Calculated properties

DFT-PBE gives Si2GeO6 (C2) (+1.6% biaxial strain in the (010) plane, other dimensions held) a strain energy of 2.256 meV atom⁻¹ and an average in-plane normal stress (+ tensile, − compressive) of 1.616 GPa.
DFT-PBEsol gives Sr2BiTaO6 (Amm2) (-2% biaxial strain in the (010) plane) a strain energy of 3.953 meV atom⁻¹ and an average in-plane normal stress (+ tensile, − compressive) of -1.748 GPa.
PET-OMat-S (machine-learned potential) predicts that tetragonal HgInNaSc (P4/nmm) (remark: without LO-TO splitting) has a maximum zone-center phonon frequency (no LO-TO splitting) of 203 cm^-1.
DFT-PBE predicts that monoclinic Mn3SSe2 (C2/m) (under biaxial strain of +1.5% in the (010) plane) has a magnetic moment of 0.00 μB per atom.